Computed values

We ran r²SCAN+rVV10 on a Sb dopant on a Se site in triclinic Ge₄Se₃S [P1̄] (ordered alloy, Wyckoff position 2i, coordinated by 3 Ge at an average distance of 2.57 Å) and found that its Bader charge on Sb for defect charge state q = 0 is -0.13 e and its Bader charge on Sb for defect charge state q = -1 is -0.24 e.